Simulation summary

Crystal & System & Theory & Remark & Transition-state destabilisation relative to the clean surface, both energies referenced to the gas (positive = less stable) [eV] \\
\hline
the reaction (CH3)2NNH2* → N(CH3)2* + NH2* on Mo(110) precovered with 10.7 NH per nm² & 1.12 nm² cell & r2SCAN+rVV10//rev-vdW-DF2 & the same calculation in rev-vdW-DF2 missed its lab check on clean surfaces' barriers; it binds differently on the clean surface; further bonds break past the saddle & 1.59 \\
reaction Ir(EtCp)(CO)2* → Ir(EtCp)(CO)* + CO* on Ir(111) precovered with 5.6 CO per nm² & slab area 1.61 × 10⁻¹⁴ cm² per cell & optB88-vdW//rev-vdW-DF2 & the same calculation in rev-vdW-DF2 missed its lab check on clean surfaces' barriers; it binds differently on the clean surface & 0.80 \\